DFT results

When LiLaZn2Ge2 [P-3m1] is calculated with hybrid DFT (HSE06), the calculated band-gap energy is 0.00 eV.
As measured, ThTl3 (Pm-3m) has a band gap of 0 eV (a metal, no gap). When ThTl3 [Pm-3m] is calculated with DFT (r2SCAN), the calculated band-gap energy is 0.00 eV.
When C24H32Br2N4O6 [P-1] is calculated with hybrid DFT (HSE06), the calculated band-gap energy is 4.22 eV.
When Cu2Ti3SbP6O24 [R3] is calculated with r2SCAN+U, the calculated band-gap energy is 0.61 eV.
When the lanthanum neptunium nitride LaNpN3 [Pnma] is calculated with hybrid DFT (HSE06), the calculated band-gap energy is 2.08 eV.
We ran hybrid DFT (HSE06) on the lithium lanthanum platinum oxide LiLa2PtO6 [P2_1/c] and found that its calculated band-gap energy is 0.88 eV.
When YInGeS4 [P21] is calculated with hybrid DFT (HSE06), the calculated band-gap energy is 2.15 eV.
When TaNi14Al intermetallic [P4/mmm] is calculated with DFT (r2SCAN), the calculated band-gap energy is 0.00 eV.